crystal  system  theory  remark  substrate work function before coating [eV]
clean Al(111) single-crystal surface  ordered monolayer of the phosphonic acid C12H24F3O3P (R-PO(OH)2 → RPO3H* + ½ H2, R = 12,12,12-trifluorododecyl), 3.63 molecules per nm², 1 per cell  r2SCAN+rVV10 on rev-vdW-DF2 geometries  not checked against measurements  4.17
clean Ir(111) single-crystal surface  ordered monolayer of the sulfonic acid C18H38O3S (R-SO3H → RSO3* + ½ H2, R = octadecyl), 3.93 molecules per nm², 1 per cell  BEEF-vdW on rev-vdW-DF2 geometries  not checked against measurements  5.71